{"compound": "Si: the Si(001) surface with 1 Si and 4 H added, structure 84ac94", "method": "PBEsol", "ΔE vs. initial structure [eV]": -0.28}